Simulation summary

According to DFT-r2SCAN, NaMg4P3 in R-3m, no. 166 has a conduction-band effective mass parallel to the ab plane of 0.28 m0 and a conduction-band effective mass along c of 4.3 m0.
At the DFT-r2SCAN level, Sr4CaH10 in R-3m shows a conduction-band effective mass parallel to the ab plane of 0.52 m0 and a conduction-band effective mass along c of 0.55 m0.
At the r2SCAN+rVV10 level, C9H12ClN3O3Zn in P-1 shows an effective mass m_n* for electrons 16° away from the c axis of 1.9 m0, an electron effective mass at 25° from the normal to the ac plane of 4.2 m0 and an electron effective mass m* along a direction tilted 8° from the reciprocal axis a* of 26 m0.
According to DFT-r2SCAN, Sn2B2O5 in P1 has an electron effective mass at 17° from the normal to the ac plane of 0.84 m0, an electron effective mass in a direction tilted 2 degrees from the perpendicular to the ab plane of 1.2 m0 and an electron mass 14° off the a-axis of 3.1 m0.
According to r2SCAN+U, LiScVO4 in Imma, no. 74 has an effective mass of electrons along the crystallographic a axis of 1.3 m0, a conduction-band effective mass along c of 1.6 m0 and a m_e* along b of 2.5 m0.
At the DFT-r2SCAN level, OsGa3 in P42/mnm, no. 136 shows a conduction-band effective mass parallel to the ab plane of 0.72 m0 and a conduction-band effective mass along c of 0.83 m0.
According to DFT-r2SCAN, Ac5Ta2O12 in C2/m, no. 12 has a conduction-band effective mass along c of 7.5 m0 and a m_e* along b of 12 m0.
At the r2SCAN+rVV10 level, Rb6AlAs3 in P21/m, no. 11 shows a conduction-band effective mass along the bc-plane normal of 0.19 m0, a conduction-band effective mass along c of 0.22 m0 and a m_e* along b of 0.35 m0.
According to DFT-r2SCAN, Cs3PaU2O9 in P-3m1 has a conduction-band effective mass parallel to the ab plane of 4.4 m0 and a conduction-band effective mass along c of 5.8 m0.
According to DFT-r2SCAN, ZrO(SO4) in Pnma, no. 62 has a m_e* along b of 0.46 m0, a conduction-band effective mass along c of 9.1 m0 and an effective mass of electrons along the crystallographic a axis of 10 m0.
At the r2SCAN+rVV10 level, RbSr2US5 in Immm shows an effective mass of electrons along the crystallographic a axis of 2.8 m0, a conduction-band effective mass along c of 5.5 m0 and a m_e* along b of 8.6 m0.
According to r2SCAN+rVV10, Cs3KTe2 in P-4m2 has a conduction-band effective mass parallel to the ab plane of 0.33 m0 and a conduction-band effective mass along c of 0.34 m0.
At the DFT-r2SCAN level, Al2GeS4 in Cccm, no. 66 shows a m_e* along b of 0.37 m0, an effective mass of electrons along the crystallographic a axis of 1.5 m0 and a conduction-band effective mass along c of 1.9 m0.
According to DFT-r2SCAN, CaAl2O4 in P21, no. 4 has a m_e* along b of 0.44 m0, an electron effective mass along a direction 10° from [10−1] of 0.45 m0 and an electron effective mass along a direction 17° from [101] of 0.48 m0.
According to DFT-r2SCAN, Lu6SeO12 in R-3, no. 148 has a conduction-band effective mass parallel to the ab plane of 0.86 m0 and a conduction-band effective mass along c of 1.1 m0.
At the r2SCAN+rVV10 level, C24H20Mn3N10O10 in P-1, no. 2 shows an electron effective mass along a direction 21° from [11−1] of 3.9 m0, an electron effective mass along a direction 13° from [1−1−1] of 7.2 m0 and an electron effective mass along a direction 21° from [101] of 32 m0.
At the r2SCAN+U level, Fe2TiO4 in C2/c, no. 15 shows an electron effective mass m* along a direction tilted 4° from the reciprocal axis a* of 1.6 m0, a m_e* along b of 2.5 m0 and an effective mass m_n* for electrons 4° away from the c axis of 4.4 m0.
According to r2SCAN+rVV10, KLaSiS4 in P21/m, no. 11 has a m_e* along b of 1.0 m0, an electron effective mass along a direction 15° from [10−1] of 1.4 m0 and a conduction-band effective mass along the [101] axis of 3.5 m0.
According to r2SCAN+U+rVV10, LiCoCl3 in P21/m has an electron effective mass along a direction 9° from [101] of 20 m0 and a m_e* along b of 37 m0.
At the r2SCAN+U+rVV10 level, CoC2O4·2H2O in C2/c, no. 15 shows an electron effective mass along a direction 9° from [101] of 3.3 m0, an electron effective mass along a direction 3° from [10−1] of 5.6 m0 and a m_e* along b of 8.0 m0.
According to DFT-r2SCAN, BiHfNbO6 in P42nm, no. 102 has a conduction-band effective mass parallel to the ab plane of 3.1 m0 and a conduction-band effective mass along c of 1.4 m0.
At the r2SCAN+rVV10 level, Cs3BS3 in P21/c, no. 14 shows a m_e* along b of 1.1 m0, an electron effective mass along a direction 21° from [10−1] of 2.6 m0 and an electron effective mass along a direction 5° from [101] of 5.1 m0.
At the DFT-r2SCAN level, Cd2OSe in I-42d, no. 122 shows a conduction-band effective mass parallel to the ab plane of 0.089 m0 and a conduction-band effective mass along c of 0.058 m0.
According to DFT-r2SCAN, Pb2O3 in Pmn21, no. 31 has a m_e* along b of 0.17 m0, an effective mass of electrons along the crystallographic a axis of 0.31 m0 and a conduction-band effective mass along c of 0.46 m0.